First-principles data

Q: What does rev-vdW-DF2 give for BHN(CH₃)₂* → N(CH₃)₂* + BH* on Mo(321) (remark: this method missed its lab check)?
A: The forward barrier Ea,fwd, referenced to the adsorbed reactant is 0.88 eV.

Task: estimate the CCSD(T)//ωB97X-D3(BJ) result for electron-impact cracking of IrO₂Br₂ gas to IrO₂Br⁺ + Br + 2e⁻ (remark: not checked against measurements; some of this molecule's thresholds have a large triples correction).
Answer: thermodynamic threshold energy at 0 K 10.84 eV

Task: estimate the DFT-r2SCAN result for Si at an interstitial site in wurtzite aluminum nitride (in the lowest form on its migration path) (remark: a rival form or path lies close; not checked against measurements).
Answer: relaxation volume in charge state 0 22.6 Å3

Task: estimate the PBEsol on HSE06 geometries result for a substitutional C impurity at the O site in ordered Hf₀.₅Zr₀.₅O₂ (Pc) (polar orthorhombic phase, Hf and Zr in alternate (001) planes, charge +1, spin 1/2, on the O site with 2 Hf and 2 Zr at a mean 2.19 Å, about C1 symmetry, nucleus: Hf with 6 O at 2.02 to 2.36 Å and 1 C at 2.53 Å, 2.53 Å from the atom with the most spin) (remark: this charge is never the stable one; the isotropic part lacks core polarization).
Answer: isotropic component of the ¹⁷⁷Hf hyperfine tensor 25.4 MHz and ¹⁷⁷Hf anisotropic hyperfine parameter b (A∥ = a + 2b) 6.63 MHz

Q: What does PBE0-D3(BJ)/SMD//B3LYP-D4 give for NH₃-promoted Si–N hydrolysis of the silicon nitride model cluster Si(OH)₃-N(SiH₃)₂ in water (3 further explicit waters, etchant at 1 mol/L, associative path) (remark: this method missed its lab check; the change with temperature is unreliable; ωB97M-V's Si-N barriers are far below those from measured etch rates)?
A: The lg(k/s⁻¹) per bond from Eyring theory at 80 °C and c(etchant) = 1 mol/L is 0.7.

Q: What does transition-state theory on optB88-vdW//r²SCAN+rVV10 give for the reaction pyridine → C5H4N* + H* (by C-H scission) on non-crystalline RuO₂ skin on Ru(0001) carrying 3.8 OH groups per nm² (native oxide of ruthenium, modelled) (1.57 nm² cell, gas at 10 Pa) (remark: r2SCAN+rVV10 missed its lab check on sticking probabilities; includes a rearrangement of the surface; its electronic state is in doubt; one patch of a glass that a learned potential made; the product can fall back, so it assumes a further step that takes 1 s; with estimated vibrations)?
A: The base-10 logarithm of the per-site net rate in s⁻¹ at 150 °C, assuming no competing reactions is -14.4, the base-10 logarithm of the per-site net rate in s⁻¹ at 250 °C, assuming no competing reactions is -12.0, the base-10 logarithm of the per-site net rate in s⁻¹ at 350 °C, assuming no competing reactions is -11.9 and the base-10 logarithm of the per-site net rate in s⁻¹ at 450 °C, assuming no competing reactions is -12.2.

Task: estimate the transition-state theory on rev-vdW-DF2//r²SCAN+rVV10 result for the reaction O-AlMeCl* + H2O → O-AlCl(OH)* + CH4 (co-reactant's ligand exchange; following O-H* + AlMe2Cl → O-AlMeCl* + CH4; the grafted Al is bonded to one O and one OH of the surface) on OH-terminated amorphous InGaZnO₄ (6.9 OH/nm²) (1.16 nm² cell) (remark: r2SCAN+rVV10 missed its lab check on barriers; a higher saddle may lie on the way; one patch of a glass that a learned potential made; other bonds change too; the barrier may be largely the molecule's release from another site).
Answer: log10 of the rate constant in s⁻¹ from the adsorbed state at 300 °C 3.0 and log10 of the rate constant in s⁻¹ from the adsorbed state at 400 °C 4.5

Q: What does ωB97M-V//ωB97X-D3(BJ) give for the gas-phase formation of AlClF₂ and HF from AlF₃ and HCl by protonolysis?
A: The ΔrH(298 K) is 23.9 kJ mol⁻¹, the reaction Gibbs energy ΔrG at 100 °C and 1 bar is 20.8 kJ mol⁻¹, the reaction Gibbs energy ΔrG at 200 °C and 1 bar is 20.0 kJ mol⁻¹, the reaction Gibbs energy ΔrG at 300 °C and 1 bar is 19.1 kJ mol⁻¹ and the reaction Gibbs energy ΔrG at 400 °C and 1 bar is 18.1 kJ mol⁻¹.

Q: What does r²SCAN+rVV10 give for the Al(001)/P4mm-BaTiO₃(001)/Al(001) junction in short circuit (16 cation planes thick, ending in TiO2 below and BaO above, fcc Al strained to fit the film, abrupt single-domain model, polarized toward the top interface, polarity named as it started) (remark: not checked against measurements)?
A: The mean out-of-plane polar shift between the cation and anion sublattices in the bulk is 0.14 Å.

Task: estimate the transition-state theory on r²SCAN-D4//PBE0-D3(BJ) result for the gas-phase reaction ZrCp(OiPr)3 → ZrCpH(OiPr)2 + Me2CO (remark: not checked against measurements; the saddle lies below the separated products).
Answer: decadic logarithm of k∞ in s⁻¹ at a temperature of 200 °C -8.5, decadic logarithm of k∞ in s⁻¹ at a temperature of 300 °C -4.8 and decadic logarithm of k∞ in s⁻¹ at a temperature of 400 °C -2.1

Q: What does RPBE give for Ru on the Al site in Ru-Al compound Ru₂Al₃ (I4/mmm) (the 2a Al site)?
A: The Ru defect site moment along the supercell's total magnetic moment is 1.27 Bohr magnetons.

Task: estimate the DD-r²SCAN result for a vacancy of La next to a vacancy of O in hexagonal La2O3 (P-3m1) (in its lowest form at each charge) (remark: the supercell may bias an open shell's anisotropy; not checked against measurements).
Answer: linear strain dependence of the formation energy under in-plane biaxial tension on (001), defect charge -2, Fermi level pinned at the valence band edge -90 meV/%, lowest slope of formation energy vs. tensile strain among defect orientations, uniaxial stress along [100], charge -2, Fermi level at the valence band maximum -22 meV/% and max. dE_f/dε over orientations (uniaxial stress ∥ [100], tensile ε > 0, q = -2, EF = E_VBM) -8 meV/%

Task: estimate the a collision-limit estimate on ωB97M-V//PBE0-D3(BJ) result for the gas-phase reaction TaF5(NH3) → TaF5 + NH3 (remark: not checked against measurements).
Answer: log10 of an upper bound on the high-pressure rate constant in s⁻¹ at 200 °C 3.2, log10 of an upper bound on the high-pressure rate constant in s⁻¹ at 300 °C 5.6 and log10 of an upper bound on the high-pressure rate constant in s⁻¹ at 400 °C 7.3

Task: estimate the RPBE//rev-vdW-DF2 result for OCHC(O)O* → CHC(O)O* + O* on Cu(111) (remark: not checked against measurements).
Answer: reaction energy for separately adsorbed reactants and products 1.55 eV

Q: What does r²SCAN on HSE06 geometries give for a substitutional Mg impurity at the Ti site in anatase titanium dioxide (I4₁/amd) (charge -1, spin 1/2, about C2v symmetry, nucleus: O with 2 Ti at 2.07 Å and 1 Mg at 2.18 Å, with the most spin) (remark: this charge is never the stable one)?
A: The ¹⁷O quadrupolar coupling constant CQ is -13.8 MHz and the N↑ − N↓ in the atom's Voronoi cell is 0.838 electrons.

Q: What does PBEsol ΔSCF on r²SCAN+rVV10 geometries give for a Si atom (in H6NSi2; bonded to 3 H and N; one of 2 alike) of reacted trisilylamine (split into SiH3 (on O) and H6NSi2 (on Zr)) on bare monoclinic ZrO2(-111) (coverage 0.75 per nm²) (remark: its lab check passed, but had no case like this; other products may be lower)?
A: The Si 2p3/2 core-level binding energy (CLBE, from the surface's pre-adsorption vacuum level, aligned to one measured peak) is 105.74 eV.

Task: estimate the PBE0-D3(BJ) result for the gas-phase reaction [GaMe2(vinyl)]2 → 2 GaMe2(vinyl) (remark: not checked against measurements).
Answer: Δ_dissH(298 K) 69.2 kJ mol⁻¹ and reaction entropy at a temperature of 298 K and a pressure of 1 bar 216 J/(mol K)

Q: What does RPBE give for Co(0001) under 1.5% of biaxial tension?
A: The Ed − EF (outermost-layer Co atoms) is -1.34 eV.

Task: estimate the LAK result for hafnium nickel phosphide (HfNiP) (Pnma) (r2SCAN structure, axes b < a < c).
Answer: Sharvin conductance per unit area through the (001) plane 0.335 ×10¹⁵ S/m², Sharvin conductance per unit area through the (100) plane 0.439 ×10¹⁵ S/m², Sharvin conductance per unit area through the (010) plane 0.297 ×10¹⁵ S/m², Sharvin conductance per unit area through the (110) plane 0.339 ×10¹⁵ S/m², Sharvin conductance per unit area through the (101) plane 0.410 ×10¹⁵ S/m² and Sharvin conductance per unit area through the (011) plane 0.310 ×10¹⁵ S/m²

Q: What does r²SCAN ΔSCF on r²SCAN+rVV10 geometries give for an F atom (bonded to Ta; F-Ta 1.84 Å) of intact adsorbed TaF5 on hydrogen-passivated Si(100)-2×1 surface with a single H on every dimer atom (coverage 0.85 per nm²) (remark: its lab check passed, but had no case like this)?
A: The F 1s core-level binding energy (CLBE, from the surface's pre-adsorption vacuum level, aligned to one measured peak) is 691.46 eV.

Q: What does ωB97M-V//PBE0-D3(BJ) give for the gas-phase reaction Ta(iBu)Cl4 → TaCl4 + iBu?
A: The bond dissociation enthalpy, ΔH_298 is 210.5 kJ mol⁻¹, the Gibbs free energy change of the reaction at 298 K and 1 bar is 152 kJ mol⁻¹, the Gibbs free energy change of the reaction at 500 K and 1 bar is 111 kJ mol⁻¹ and the Gibbs free energy change of the reaction at 700 K and 1 bar is 71 kJ mol⁻¹.

Task: estimate the ωB97M-V//ωB97X-D3(BJ) result for the reaction GaH₂(g) → GaH(g) + H(g) (remark: not checked against measurements).
Answer: BDE(0 K) 1.62 eV

Q: What does optB88-vdW//rev-vdW-DF2 give for W(CO)₆(g) + 2 SiH₃N(CH₃)₂(g) → WSi₂(s) + 2 HN(CH₃)₂(g) + 6 CO(g) + 2 H₂(g) (remark: this method missed its lab check, putting depositions too far uphill)?
A: The electronic reaction energy ΔEr is 4.64 eV, the reaction free energy at 200 °C with each gas at 1 bar is -0.04 eV, the reaction free energy at 300 °C with each gas at 1 bar is -0.95 eV and the reaction free energy at 400 °C with each gas at 1 bar is -1.86 eV.

Q: What does PBE0-D3(BJ)//ωB97X-D3(BJ) give for the gas-phase reaction MoF6 + Si(OH)(NH2)3 → Mo(OSi(NH2)3)F5 + HF (second reactant: a molecular model of a silanol on nitride; surface modeled: silicon nitride) (remark: not checked against measurements)?
A: The ΔrH(298 K) is -44.1 kJ mol⁻¹.